Computed values

- Si(100)-(2×1), with one OH and one H on each dimer, and every OH on the same side of the row, band of the Si-O stretch of O bonded to Hf and Si (mixed with the antisymmetric Hf-O stretch of O bonded to Hf and Si; the lower in wavenumber of 2 such; one mode per cell) at the reacting site after the step O-H* + O-HfCl3* → (O)2HfCl2* + HCl (earlier: HfCl4 binds at O-H and loses Cl as HCl), 1.2 nm² cell: GGA-PBEsol (remark: the product may have lower forms) bond length averaged over the stretching bonds 1.681 Å
- (101) surface of α-cristobalite SiO₂ with 4.9 Q³ silanols/nm², band of the O-H stretch of weakly hydrogen-bonded OH bonded to Si (2 modes per cell) at the reacting site before the step Zn-O-H* + HfCl4 → Zn-O-HfCl3* + HCl (earlier: ZnMe2 binds at O-H and loses Me as CH4, then H2O replaces the grafted group's Me with OH, releasing CH4), supercell cross-section 1.6 nm²: rev-vdW-DF2 bond length averaged over the stretching bonds 0.981 Å
- β-Si₃N₄(0001) covered with NH₂ (6.0 nm⁻²) and NH (6.0 nm⁻²), band of the Si-N stretch of NH bonded to Hf and Si (one mode per cell) at the reacting site after the step N-Hf(NH2)(NMe2)2* + NH3 → N-Hf(NH2)2(NMe2)* + HNMe2 (earlier: Hf(NMe2)4 binds at N-H and loses NMe2 as HNMe2, then NH3 replaces the grafted group's NMe2 with NH2, releasing HNMe2), supercell cross-section 1.5 nm²: GGA-PBEsol (remark: another conformer than in r2SCAN+rVV10; the product may have lower forms) bond length averaged over the stretching bonds 1.710 Å
- bare Ir(111), band of the symmetric C-H stretch of CH3 bonded to C (the higher in wavenumber of 2 such; one mode per cell) at the reacting site before the step ZnEt* → Zn* + Et* (earlier: ZnEt2 dissociates at its bond to Et), 1.0 nm² cell: GGA-PBEsol bond length averaged over the stretching bonds 1.106 Å
- bare m-HfO₂(1̄11), band of the antisymmetric Si-C stretch of CH3 bonded to Si (mixed with the rock of CH3 bonded to Si; 2 modes per cell) at the reacting site after the step SiMe3(NMe2) → SiMe3* + NMe2*, supercell cross-section 1.3 nm²: GGA-PBEsol (remark: the product may have lower forms) bond length averaged over the stretching bonds 1.871 Å
- AlN(101̄0) with 1 ML NH₂ atop surface Al and 1 ML H atop surface N (one per site), band of the antisymmetric Hf-N stretch of NH2 bonded to Hf (2 modes per cell) at the reacting site before the step N-H* + N-Hf(NH2)3* → (N)2Hf(NH2)2* + NH3 (earlier: HfCl4 binds at N-H and loses Cl as HCl, then NH3 replaces the grafted group's Cl with NH2, releasing HCl (three times)), supercell cross-section 0.9 nm²: rev-vdW-DF2 bond length averaged over the stretching bonds 2.091 Å
- OH-terminated amorphous InGaZnO₄ (6.9 OH nm⁻²), band of the Hf-O stretch of O bonded to Hf and two Zn (mixed with the Zn-O stretch of O bonded to Hf and two Zn; skeletal bend at Zn bonded to four O; one mode per cell) at the reacting site after the step O-HfCl3* + H2O → O-HfCl2(OH)* + HCl (earlier: HfCl4 binds at O-H and loses Cl as HCl), supercell cross-section 1.2 nm²: r2SCAN+rVV10 (remark: one small patch, and a learned potential made the glass; other bonds also changed, which the equation doesn't show; the product may have lower forms) bond length averaged over the stretching bonds 1.961 Å, Cartesian IFC between the bonded atoms in the bond direction 16.1 eV/Å², contribution of the assigned motion to the band 46 %